Computed values

According to HSE06 on r2SCAN+rVV10 geometries, a 3-layer MoSe2 nanosheet with AbA CaC AbA interlayer registry (sites lettered from the bottom, anions in capitals, in an applied vertical field D/ε0, positive upward, atoms held fixed, steps are vacuum above minus below, without the applied field's own drop) (remark: not checked against measurements) has an electrostatic potential step Δφ at -2 V/nm of -3318.5 mV, an electrostatic potential step Δφ at 0 V/nm of 0.0 mV and an electrostatic potential step Δφ at 2 V/nm of 3318.3 mV.
According to rev-vdW-DF2, a 3-layer stack of H-MoTe2 in AbA BcB AbA stacking (sites lettered from the bottom, anions in capitals, in an applied vertical field D/ε0, positive upward, atoms held fixed, steps are vacuum above minus below, without the applied field's own drop) (remark: not checked against measurements) has an electrostatic potential step Δφ at -2 V/nm of -3838.6 mV, an electrostatic potential step Δφ at -1 V/nm of -1918.9 mV, an electrostatic potential step Δφ at -0.4 V/nm of -767.7 mV, an electrostatic potential step Δφ at 0 V/nm of 0.0 mV, an electrostatic potential step Δφ at 0.4 V/nm of 767.7 mV and an electrostatic potential step Δφ at 1 V/nm of 1918.9 mV.
At the r2SCAN+rVV10 level, a stack of two α-In2Se3-type In2S3 quintuple layers in the AcBbA BcCaB configuration with their tetrahedrally coordinated sides toward the van der Waals gap (sites lettered from the bottom, anions in capitals, in an applied vertical field D/ε0, positive upward, atoms held fixed, steps are vacuum above minus below, without the applied field's own drop) (remark: not checked against measurements) shows an electrostatic potential step Δφ at -2 V/nm of -3055.6 mV, an electrostatic potential step Δφ at -1 V/nm of -1517.7 mV, an electrostatic potential step Δφ at -0.4 V/nm of -595.3 mV, an electrostatic potential step Δφ at 0 V/nm of 19.6 mV, an electrostatic potential step Δφ at 0.4 V/nm of 635.2 mV and an electrostatic potential step Δφ at 1 V/nm of 1557.1 mV.
According to DFT-LDA, a 3-layer stack of MoS2 in AbA CaC AbA stacking (sites lettered from the bottom, anions in capitals, in an applied vertical field D/ε0, positive upward, atoms held fixed, steps are vacuum above minus below, without the applied field's own drop) (remark: not checked against measurements) has an electrostatic potential step Δφ at -2 V/nm of -3120.1 mV, an electrostatic potential step Δφ at -1 V/nm of -1560.1 mV, an electrostatic potential step Δφ at -0.4 V/nm of -624.1 mV, an electrostatic potential step Δφ at 0 V/nm of 0.0 mV, an electrostatic potential step Δφ at 0.4 V/nm of 624.1 mV and an electrostatic potential step Δφ at 1 V/nm of 1560.1 mV.